Computed values

[PBEsol] CsSmCdSe3 in Cmcm: heat of formation = -1.36 eV atom⁻¹
[r²SCAN+D4] (NH4)6Sb4(SO4)3F12 in P3: heat of formation = -1.34 eV atom⁻¹
[r²SCAN0] orpiment (As2S3) in P21/c: heat of formation = -0.17 eV atom⁻¹ [expt.: formation enthalpy -85.8 kJ/mol (α, orpiment, 298.15 K)]
[rVV10] L21 Pd2HfIn: heat of formation = -0.64 eV atom⁻¹